Simulation summary

bare Co(0001), reaction CoCp2 → C10H9Co* + H* (by C-H scission; CoCp2 = bis(cyclopentadienyl)cobalt) at a full inhibitor layer of acetylacetone (enol) (bound by Hacac → C5H7O2* + ½ H2; 2.7 per nm²), 1.47 nm² cell, gas at 10 Pa by transition-state theory on optB88-vdW//r²SCAN+rVV10 (remark: not checked against measurements; the inhibitors move aside, over an unknown barrier; with estimated vibrations) → Arrhenius activation energy of the reaction from the adsorbed state at 250 °C 2.38 eV, log k (base 10, k in s⁻¹) for the surface reaction from the adsorbed state at 250 °C -11.8, log10 of the reaction probability at 250 °C -21.9
amorphous Si3N4 with 4.3 NH2 and 4.3 NH per nm², carrying the product of Ru(tmm)(CO)3 → Ru(tmm)(CO)2* + CO, reaction Ru(tmm)(CO)2* + H2 → Ru(tmm)(CO)2(H2) (which leaves the surface), 10 Pa gas pressure, 1.16 nm² cell by transition-state theory on ωB97M-V//r²SCAN+rVV10 (remark: not checked against measurements; a higher saddle may lie on the way; its edge-sharing tetrahedra may be unusually reactive; one patch of a glass that a learned potential made; the slab has a lower form) → Arrhenius activation energy of the reaction from the adsorbed state at 250 °C 1.00 eV, log k (base 10, k in s⁻¹) for the surface reaction from the adsorbed state at 250 °C 3.1, log kb (base 10, backward reaction, s⁻¹) at 250 °C 6.2, log10 of the reaction probability at 250 °C -9.8
amorphous SiO2 surface bearing 4.1 OH groups per nm², reaction O-H* + MoO2Br2 → O-MoO2Br* + HBr, 10 Pa gas pressure, 1.45 nm² cell by transition-state theory on optB88-vdW//r²SCAN+rVV10 (remark: r2SCAN+rVV10 missed its lab check on sticking probabilities; one patch of a glass that a learned potential made; the slab has a lower form) → Arrhenius activation energy of the reaction from the adsorbed state at 250 °C 0.95 eV, log k (base 10, k in s⁻¹) for the surface reaction from the adsorbed state at 250 °C 3.4, log kb (base 10, backward reaction, s⁻¹) at 250 °C 9.2, log10 of the reaction probability at 250 °C -5.2
amorphous Al2O3 surface bearing 7.2 OH groups per nm², reaction O-H* + MoO2Cl2 → O-MoO2Cl* + HCl at a full inhibitor layer of hexafluoroacetylacetone (enol) (bound by Hhfac + OH* → C5HO2F6* + H2O; 2.7 per nm²), 10 Pa gas pressure, 1.11 nm² cell by transition-state theory on HSE06-D3(BJ)//r²SCAN+rVV10 (remark: not checked against measurements; one patch of a glass that a learned potential made; the slab has a lower form; with estimated vibrations) → Arrhenius activation energy of the reaction from the adsorbed state at 400 °C 1.34 eV, log k (base 10, k in s⁻¹) for the surface reaction from the adsorbed state at 400 °C 1.6, log kb (base 10, backward reaction, s⁻¹) at 400 °C 6.8, log10 of the reaction probability at 400 °C -12.6
clean Mo(110), reaction HfCpCl3 → C5H4Cl3Hf* + H* (by C-H scission; HfCpCl3 = trichloro(cyclopentadienyl)hafnium), 10 Pa gas pressure, 1.12 nm² cell by transition-state theory on r²SCAN+rVV10 (remark: this method missed its lab check on sticking probabilities; a lower path may exist; other bonds change too; the adsorbed molecule has a nearly broken bond; with estimated vibrations) → Arrhenius activation energy of the reaction from the adsorbed state at 250 °C 0.44 eV, log10 A (s⁻¹), reaction from the adsorbed state, 250 °C 13.2, log k (base 10, k in s⁻¹) for the surface reaction from the adsorbed state at 250 °C 8.9
bare TiN(100), reaction RuCp2 → C10H9Ru* + H* (by C-H scission, on the surface's metal atoms; RuCp2 = bis(cyclopentadienyl)ruthenium) at a full inhibitor layer of aniline (bound by aniline → C6H6N* + ½ H2; 4.5 per nm²), less one molecule per cell,, 1.78 nm² cell, gas at 10 Pa by transition-state theory on rev-vdW-DF2//r²SCAN+rVV10 (remark: not checked against measurements; an unconfirmed saddle; with estimated vibrations) → Arrhenius activation energy of the reaction from the adsorbed state at 250 °C 1.06 eV, log k (base 10, k in s⁻¹) for the surface reaction from the adsorbed state at 250 °C 2.6, log10 of the reaction probability at 250 °C -3.8
amorphous Ta2O5 surface bearing 4.7 OH groups per nm², reaction O-H* + HfCl4 → O-HfCl3* + HCl at a full inhibitor layer of (dimethylamino)trimethylsilane (bound by SiMe3(NMe2) + H* → SiC3H9* + C2H7N; 3.9 per nm²), less one molecule per cell,, 10 Pa gas pressure, 1.27 nm² cell by transition-state theory on rev-vdW-DF2//r²SCAN+rVV10 (remark: not checked against measurements; one patch of a glass that a learned potential made; the slab has a lower form; with estimated vibrations) → Arrhenius activation energy of the reaction from the adsorbed state at 250 °C 0.92 eV, log k (base 10, k in s⁻¹) for the surface reaction from the adsorbed state at 250 °C 4.3, log kb (base 10, backward reaction, s⁻¹) at 250 °C 11.9, log10 of the reaction probability at 250 °C -7.7
clean Ru(0001), reaction RuO4 → RuO3* + O* at a full inhibitor layer of CF3COOH (bound by CF3COOH → C2O2F3* + ½ H2; 6.3 per nm²), less one molecule per cell,, 10 Pa gas pressure, 1.57 nm² cell by transition-state theory on r²SCAN+rVV10 (remark: not checked against measurements; from a constrained structure, not a true saddle; the inhibitors move aside, over an unknown barrier; the rate leaves out the wait in a deeper state, so may be far too fast; the top may be a constrained point on the way into the layer; with estimated vibrations) → Arrhenius activation energy of the reaction from the adsorbed state at 250 °C 0.71 eV, log10 A (s⁻¹), reaction from the adsorbed state, 250 °C 12.1, log k (base 10, k in s⁻¹) for the surface reaction from the adsorbed state at 250 °C 5.2, log kb (base 10, backward reaction, s⁻¹) at 250 °C -38.0, log10 of the reaction probability at 250 °C -8.2
bare W(110), reaction HfCp(NMe2)3 → C11H22HfN3* + H* (by C-H scission; HfCp(NMe2)3 = (cyclopentadienyl)tris(dimethylamido)hafnium) at a full inhibitor layer of C6H6 (bound by C6H6 → C6H5* + ½ H2; 2.7 per nm²), less one molecule per cell,, 1.48 nm² cell, gas at 10 Pa by transition-state theory on rev-vdW-DF2//r²SCAN+rVV10 (remark: not checked against measurements; with estimated vibrations) → Arrhenius activation energy of the reaction from the adsorbed state at 250 °C 1.27 eV, log k (base 10, k in s⁻¹) for the surface reaction from the adsorbed state at 250 °C 0.9, log kb (base 10, backward reaction, s⁻¹) at 250 °C 2.0, log10 of the reaction probability at 250 °C -5.2
amorphous HfO2 surface bearing 6.7 OH groups per nm², reaction C4H10O3P* + H2 → BuPO3H2 + H* at a full inhibitor layer of butylphosphonic acid (bound by BuPO3H2 + OH* → PC4H10O3* + H2O; 3.3 per nm²), 10 Pa gas pressure, 1.19 nm² cell by transition-state theory on r²SCAN+rVV10 (remark: this method missed its lab check on layers' densities and losses; one patch of a glass that a learned potential made) → Arrhenius activation energy of the reaction from the adsorbed state at 250 °C 1.87 eV, log10 A (s⁻¹), reaction from the adsorbed state, 250 °C 8.5, log k (base 10, k in s⁻¹) for the surface reaction from the adsorbed state at 250 °C -9.5, log10 of the reaction probability at 250 °C -31.3
hydroxylated monoclinic ZrO2(-111) facet bearing 4.5 bridging OH groups per square nanometer, reaction O-H* + Hf(MeCp)2Me(OMe) → O-Hf(MeCp)2Me* + MeOH (Hf(MeCp)2Me(OMe) = methoxo(methyl)bis(methylcyclopentadienyl)hafnium), 10 Pa gas pressure, 1.33 nm² cell by transition-state theory on optB88-vdW//r²SCAN+rVV10 (remark: r2SCAN+rVV10 missed its lab check on sticking probabilities; a lower path may exist; includes a rearrangement of the surface) → Arrhenius activation energy of the reaction from the adsorbed state at 250 °C 0.52 eV, log k (base 10, k in s⁻¹) for the surface reaction from the adsorbed state at 250 °C 8.6
bare Cu(111), reaction Ru(EtCp)2 → C14H17Ru* + H* (by C-H scission; Ru(EtCp)2 = bis(ethylcyclopentadienyl)ruthenium) at a full inhibitor layer of trichloro(propyl)silane (bound by Si(nPr)Cl3 → SiC3H7Cl2* + Cl*; 2.0 per nm²), 1.48 nm² cell, gas at 10 Pa by transition-state theory on r²SCAN+rVV10 (remark: not checked against measurements; an unconfirmed saddle; the inhibitors move aside, over an unknown barrier; with estimated vibrations) → Arrhenius activation energy of the reaction from the adsorbed state at 250 °C 1.27 eV, log10 A (s⁻¹), reaction from the adsorbed state, 250 °C 13.9, log k (base 10, k in s⁻¹) for the surface reaction from the adsorbed state at 250 °C 1.7, log kb (base 10, backward reaction, s⁻¹) at 250 °C 10.4, log10 of the reaction probability at 250 °C -9.5
H-passivated Si(100)-2×1 with each dimer atom bonded to one H, reaction Si-H* + Ru(tmm)(CO)3 → Si-Ru(CO)3(tmm·H)* (Ru(tmm)(CO)3 = tricarbonyl(trimethylenemethane)ruthenium), 10 Pa gas pressure, 1.18 nm² cell by transition-state theory on r²SCAN+rVV10 (remark: this method missed its lab check on sticking probabilities; from a constrained structure, not a true saddle; with estimated vibrations) → Arrhenius activation energy of the reaction from the adsorbed state at 250 °C 1.51 eV, log10 A (s⁻¹), reaction from the adsorbed state, 250 °C 13.8, log k (base 10, k in s⁻¹) for the surface reaction from the adsorbed state at 250 °C -0.7, log kb (base 10, backward reaction, s⁻¹) at 250 °C -2.4, log10 of the site-normalised forward rate (s⁻¹) at 250 °C, reverse step neglected -10.8
amorphous InGaZnO4 with 6.9 OH per nm², reaction [C6H6N]* + HfCl4 → Cl* + [C6H6N]HfCl3 at a full inhibitor layer of aniline (bound by aniline + OH* → C6H6N* + H2O; 4.3 per nm²), 1.16 nm² cell, gas at 10 Pa by transition-state theory on r²SCAN+rVV10 (remark: not checked against measurements; one patch of a glass that a learned potential made; the slab has a lower form; with estimated vibrations) → Arrhenius activation energy of the reaction from the adsorbed state at 250 °C 1.18 eV, log10 A (s⁻¹), reaction from the adsorbed state, 250 °C 11.5, log k (base 10, k in s⁻¹) for the surface reaction from the adsorbed state at 250 °C 0.1, log kb (base 10, backward reaction, s⁻¹) at 250 °C 9.5, log10 of the reaction probability at 250 °C -12.0
Cu2O(100) with 5.6 bridging OH per nm² (a model of copper's native oxide), reaction Ru(EtCp)2 → C14H17Ru* + H* (by C-H scission, and then H2O leaves to the gas; Ru(EtCp)2 = bis(ethylcyclopentadienyl)ruthenium) at a full inhibitor layer of (dimethylamino)trimethylsilane (bound by SiMe3(NMe2) + H* → SiC3H9* + C2H7N; 2.8 per nm²), 1.43 nm² cell, gas at 10 Pa by transition-state theory on optB88-vdW//r²SCAN+rVV10 (remark: not checked against measurements; a higher saddle may lie on the way; a surface atom is drawn up, over an unknown barrier; an unconfirmed saddle; with estimated vibrations) → Arrhenius activation energy of the reaction from the adsorbed state at 250 °C 2.93 eV, log k (base 10, k in s⁻¹) for the surface reaction from the adsorbed state at 250 °C -14.2, log kb (base 10, backward reaction, s⁻¹) at 250 °C 8.8, log10 of the reaction probability at 250 °C -28.8